First-principles data

aqueous Si–Br bond cleavage in SiH3-Br by H2O with the assistance of HF (1 M etchant, 3 more waters treated explicitly, associative channel) was studied in ωB97M-V/SMD//B3LYP-D4 (remark: this method missed its lab check; no saddle was found, so a constrained structure stands in for it), where its electronic energy of the first transition state relative to the separated reactants (Si-O forms) equals -15.0 kJ/mol.
Within ωB97M-V/SMD//B3LYP-D4, the cleavage of the Si–F bond in the Si(SiH3)3–F cluster model of halogen-etched silicon by OH⁻ in aqueous solution (no further explicit waters, etchant at 1 mol/L, associative path) (remark: this method missed its lab check; no saddle was found, so a constrained structure stands in for it; with so few waters the separated reactants lie too high, so the etchant seems too reactive) is found to have an electronic energy of the first transition state relative to the separated reactants (Si-O forms) of -10.9 kJ/mol.
the aqueous cleavage of the Si-F bond of SiH2(SiH3)-F (a cluster model of silicon after a halogen's etch) by water (3 further explicit waters, in pure water, associative path) was studied in ωB97M-V/SMD//B3LYP-D4 (remark: this method missed its lab check; no saddle was found, so a constrained structure stands in for it), where its electronic energy of the first transition state relative to the separated reactants (Si-O forms) equals -13.7 kJ/mol.
Within ωB97M-V/SMD//B3LYP-D4, the aqueous cleavage of the Si-H bond of Si(OH)-H on an edge of a ten-atom cage cut from silicon and capped with H, as on a (100) face (a cluster model of silicon) by F⁻ (1 M etchant, 3 more waters treated explicitly, associative channel) (remark: this method missed its lab check; no saddle was found, so a constrained structure stands in for it) is found to have an electronic energy of the first transition state relative to the separated reactants (Si-F forms) of -15.4 kJ/mol.
the Si–O bond-breaking step in the wet etching of SiO2 (modeled by the SiF3-OSiH3 cluster) by aqueous HO2⁻ with retention of the etchant's O–O bond (1 M etchant, 3 more waters treated explicitly, associative channel) was studied in ωB97M-V/SMD//B3LYP-D4 (remark: this method missed its lab check; no saddle was found, so a constrained structure stands in for it), where its electronic energy of the first transition state relative to the separated reactants (Si-O forms) equals -26.7 kJ/mol.
the In(OH)2(H2O)-AsH2 + H2O2 reaction in water (In–As bond oxidation, cluster model of InAs) (stepwise oxidation mechanism, 3 additional explicit waters, etchant concentration 1 mol/L) was studied in ωB97M-V/SMD//B3LYP-D4 (remark: this method missed its lab check; probably too high, as this functional overestimates saddles with a long O-O bond; includes the metal's uptake of water; the metal may hold too few waters), where its electronic energy of the first transition state relative to the separated reactants (As-O forms, O-O breaks and 2 H transfers) equals 59.6 kJ/mol.
Within ωB97M-V/SMD//B3LYP-D4, the cleavage of the Si–O bond by aqueous F⁻ in the SiF3-OSi(OH)F2 cluster model of SiO2 (1 M etchant, 3 more waters treated explicitly, associative channel) (remark: this method missed its lab check; no saddle was found, so a constrained structure stands in for it) is found to have an electronic energy of the first transition state relative to the separated reactants (Si-O forms and 2 H transfers) of -54.1 kJ/mol.
the combined attack of HF and H3O⁺ on a Ti(OH)2F-OTi(OH)3 cluster representing TiO2 with Ti–O bond rupture in aqueous medium (microsolvated by 3 additional H2O, c(preassociated etchant) = 1 mol/L, entering ligand first adds to the metal center) was studied in ωB97M-V/SMD//B3LYP-D4 (remark: this method missed its lab check; the vibrations don't confirm a saddle; includes the metal's uptake of water; the metal may hold too few waters; forms with a further bridge, which can be much lower, were left out), where its electronic energy of the first transition state relative to the separated reactants (Ti-F forms and 2 H transfers) equals -47.1 kJ/mol.
Within ωB97M-V/SMD//B3LYP-D4, Ge–Ge bond scission by NH2O⁻ in water for the germanium model cluster GeH2(GeH3)–GeH3 (3 extra explicit H2O, [etchant] = 1 M, direct route, no adduct) (remark: this method missed its lab check; no saddle was found, so a constrained structure stands in for it) is found to have an electronic energy of the first transition state relative to the separated reactants (Ge-O forms and Ge-Ge breaks) of 26.8 kJ/mol.
Ti–N bond scission by HBr(aq) in the Ti(OH)3-NHTi(OH)3 cluster model of an oxidized Ti nitride surface (microsolvated by 3 additional H2O, c(preassociated etchant) = 1 mol/L, entering ligand first adds to the metal center) was studied in ωB97M-V/SMD//B3LYP-D4 (remark: this method missed its lab check; the vibrations don't confirm a saddle; includes the metal's uptake of water; the metal may hold too few waters; forms with a further bridge, which can be much lower, were left out), where its electronic energy of the first transition state relative to the separated reactants (Ti-Br forms) equals -96.0 kJ/mol.
the aqueous cleavage of the Si-Si bond of SiH-Si across the dimer of a nine-atom cage cut from Si(100) and capped with H (a cluster model of silicon) by HF (3 further explicit waters, etchant at 1 mol/L, direct path with no adduct) was studied in ωB97M-V/SMD//B3LYP-D4 (remark: this method missed its lab check; no saddle was found, so a constrained structure stands in for it), where its electronic energy of the first transition state relative to the separated reactants (Si-F forms, Si-Si breaks and 2 H transfers) equals 45.6 kJ/mol.
Within ωB97M-V/SMD//B3LYP-D4, In–Sb bond cleavage in In(OH)2(H2O)-SbH2 (a cluster model of InSb) by OH⁻ in aqueous solution (extra explicit H2O: 3, etchant: 1 mol/L, reaction type: hydrolysis) (remark: this method missed its lab check; no saddle was found, so a constrained structure stands in for it; includes the metal's uptake of water; the metal may hold too few waters) is found to have an electronic energy of the first transition state relative to the separated reactants (In-O forms and In-Sb breaks) of -5.8 kJ/mol.
Within ωB97M-V/SMD//B3LYP-D4, the aqueous cleavage of the Si-H bond of SiF3-H by water (3 further explicit waters, in pure water, associative path) (remark: this method missed its lab check; no saddle was found, so a constrained structure stands in for it) is found to have an electronic energy of the first transition state relative to the separated reactants (Si-O forms) of -14.3 kJ/mol.
Within ωB97M-V/SMD//B3LYP-D4, Si–H bond breaking by F⁻ attack on Si(GeH3)F2-H in water (cluster model for SiGe) (1 M etchant, 3 more waters treated explicitly, associative channel) (remark: this method missed its lab check; no saddle was found, so a constrained structure stands in for it) is found to have an electronic energy of the first transition state relative to the separated reactants (Si-F forms) of -25.8 kJ/mol.
the aqueous cleavage of the Ge-H bond of Ge(SiH3)2F-H (a cluster model of SiGe) by water (3 further explicit waters, in pure water, associative path) was studied in ωB97M-V/SMD//B3LYP-D4 (remark: this method missed its lab check; no saddle was found, so a constrained structure stands in for it), where its electronic energy of the first transition state relative to the separated reactants (Ge-O forms) equals -19.4 kJ/mol.